First-principles data

Ag2MgSe3SnTe [Cm]; r²SCAN; density 5.201 g/cm3; average nearest-neighbor distance ⟨dNN⟩ 2.615 Å; cell parameter a 8.649 Å; b lattice parameter 8.496 Å; c-axis length 7.612 Å; conventional unit-cell parameter β 124.3 °
Sc2Se3 [P2_1/m]; r²SCAN (remark: without LO-TO splitting); highest phonon wavenumber at q = 0 (without LO–TO splitting) 311 cm-1
Cd2Sn2AsSb3 [C2]; GGA-PBEsol; min. optical phonon freq. at Γ (imag. as negative) 32.13 cm-1
TaVPd2 [P4mm]; r²SCAN; min. optical phonon freq. at Γ (imag. as negative) 129.8 cm-1